DFT results

Cs substituting for K in K2HfNbO6 (space group Fm-3m) (1 in 8) was studied in r2SCAN+SOC, where its electronic density of states near the Fermi level (within about 0.4 eV) equals 0.528 states/eV per atom. A 2D slab of Hf3Zr2SSe9 (space group Cm, monoclinic) (2-layer-thick film) was studied in HSE06+D3, where its computed band gap equals 1.21 eV. Within DFT-r2SCAN, the (11-20) Hf2AsP surface (space group R3m, rhombohedral) (t_film = 5.5 Å) is found to have a surface energy per unit area of 1.77 J/m². Within DFT-r2SCAN, a neutral In vacancy (site 2 of 3) in In3Al4P6As (space group Cm) (42-atom cell) (remark: doubtful: the moment doesn't fit the electron count, so bands are partly filled on this k-mesh) is found to have a computed maximum gap around the Fermi energy of 1.217 eV and a computed highest occupied to lowest unoccupied eigenvalue gap of 0.000 eV.